First-principles data

Formula & System & Functional & Remark & Result \\
\hline
a-SiO$_2$ with a surface OH coverage of 4.1 per nm² & (ethylcyclopentadienyl)(pyrrolyl)ruthenium adsorbed on a full inhibitor layer of (dimethylamino)trimethylsilane (bound by SiMe3(NMe2) + H* → SiC3H9* + C2H7N; 2.8 per nm²), less one molecule per cell,, 1.45 nm² cell & transition-state theory on rev-vdW-DF2//r2SCAN+rVV10 & not checked against measurements; one patch of a glass that a learned potential made; the slab has a lower form; with estimated vibrations & Arrhenius parameter E$_a$ of molecular desorption at 250 °C 0.52 eV; log10(k$_{des}$/s⁻¹) for molecular desorption at 150 °C 11.7; log10(k$_{des}$/s⁻¹) for molecular desorption at 250 °C 12.9 \\
W (110), bare & tetrakis(dimethylamido)hafnium adsorbed on a full inhibitor layer of 1-octanethiol (bound by OctSH → C8H17S* + ½ H2; 6.1 per nm²), 1.48 nm² cell & r2SCAN+rVV10 & not checked against measurements & adsorption energy for molecular (undissociated) adsorption, negative if favorable -0.51 eV \\